First-principles data

Task: estimate the r2SCAN on HSE06 geometries result for a nearest-neighbor V$_\text{Si}$–V$_\text{C}$ pair in 3C-SiC (3C polytype, charge +1, spin 3/2, about C3v symmetry, nucleus: Si with 4 C at 1.88 to 1.89 Å, 4.61 Å from the atom with the most spin, mean of 3 alike) (remark: a state with opposed spins is lower; not HSE06's ground state; the isotropic part lacks core polarization).
Answer: isotropic ²⁹Si hyperfine parameter A$_{iso}$ -2.58 MHz and ²⁹Si anisotropic hyperfine parameter b (with A∥ = a + 2b) -0.47 MHz